PET-OMat-S (machine-learned potential) predicts that Fe4Ir (space group I4/m) has a formation energy per atom of -0.04 eV atom⁻¹.
HSE06 gives Ba2Br2HgO2 (space group C2/m) a formation energy per atom of -2.10 eV atom⁻¹.
SCAN+rVV10 predicts that GeSSnTe (space group Pm) (remark: doubtful: it includes the strain energy of another functional's geometry) has a formation energy per atom of -0.22 eV atom⁻¹.
HSE06 predicts that La5O12Pb2 (space group C2/m) has a formation energy per atom of -2.52 eV atom⁻¹.
HSE06 predicts that Al4BaGaZn2 (space group Immm) (remark: doubtful: it includes the strain energy of another functional's geometry) has a formation energy per atom of -0.17 eV atom⁻¹.
MACE-MPA-0 (machine-learned potential) predicts that BaLa2O6Sr3 (space group C2) has a formation energy per atom of -2.83 eV atom⁻¹.
PET-OMat-S (machine-learned potential) predicts that CoCuFeGe2 (space group Pmma) has a formation energy per atom of -0.13 eV atom⁻¹.
SevenNet-l3i5 (machine-learned potential) gives CaCuMg (space group P-62m) a formation energy per atom of -0.14 eV atom⁻¹.
r²SCAN predicts that Co2InTi2 (space group P4/mbm) has a formation energy per atom of -0.26 eV atom⁻¹.
r2SCAN+SOC predicts that NbRu5Ta2Ti2 (space group P4/mmm) has a formation energy per atom of -0.56 eV atom⁻¹.
r2SCAN+rVV10+SOC predicts that Zr2TiS3Se3 (space group Cm) (remark: doubtful: it includes the strain energy of another functional's geometry) has a formation energy per atom of -1.61 eV atom⁻¹.
TM gives N3YZr2 (space group I4/mmm) (remark: doubtful: it includes the strain energy of another functional's geometry) a formation energy per atom of -1.85 eV atom⁻¹.
HSE06 predicts that MgPd3Sr3 (space group Cmcm) has a formation energy per atom of -0.68 eV atom⁻¹.
LDA predicts that PtN2 (space group Pa-3) (remark: doubtful: it includes the strain energy of another functional's geometry) has a formation energy per atom of -0.04 eV atom⁻¹.
r²SCAN gives CoFe6MnNi16 (space group Cmmm) a formation energy per atom of -0.10 eV atom⁻¹.
r²SCAN predicts that AgSbSe (space group Pnma) has a formation energy per atom of -0.13 eV atom⁻¹.
r²SCAN gives Hg3O8Sr4Zn (space group R-3m) a formation energy per atom of -1.93 eV atom⁻¹.
PET-OMat-S (machine-learned potential) predicts that GePb5Se6 (space group P-62m) has a formation energy per atom of -0.41 eV atom⁻¹.
r²SCAN gives Co8Pt (space group I4/mmm) (remark: doubtful: it includes the strain energy of another functional's geometry) a formation energy per atom of -0.03 eV atom⁻¹.
PET-MAD-S 1.6 (machine-learned potential) gives CrB-type zirconium monosilicide a formation energy per atom of -0.99 eV atom⁻¹. In the lab, ZrSi (phase not stated) shows a formation enthalpy of -159 kJ/mol, or -0.824 eV/atom.
r2SCAN+rVV10 predicts that Sn2SiGe2 (space group C2/m) (remark: doubtful: it includes the strain energy of another functional's geometry) has a formation energy per atom of 0.28 eV atom⁻¹.
PBEsol predicts that AsCu2LaP (space group Cmcm) has a formation energy per atom of -0.74 eV atom⁻¹.
MACE-MPA-0 (machine-learned potential) predicts that INpO (space group P4/nmm) (remark: doubtful: it includes the strain energy of another functional's geometry) has a formation energy per atom of -2.26 eV atom⁻¹.
r²SCAN predicts that La6Ru6Zn2Cd (space group Immm) has a formation energy per atom of -0.26 eV atom⁻¹.